Computed values

Crystal, Symmetry, Functional, Static dielectric constant ε_0
Cd2SiO4, Fddd, r²SCAN, 10.8
mercury palladium sulfide HgPdS2, P2_1/c, r2SCAN+rVV10, 14.1
sodium barium platinum hydride NaBaPtH5, Imm2, r²SCAN, 10.2
KNi2S3, R-3m, r²SCAN, 11.1
silver bismuth sulfide AgBiS2, R-3m, r²SCAN, 88.3
Zr2Te4O11Cl2, P-1, r2SCAN+rVV10, 16.4
SnRb2Br2Cl2, I4/mmm, r2SCAN+rVV10, 27.0
SbSeI, Pnma, r2SCAN+rVV10, 62.6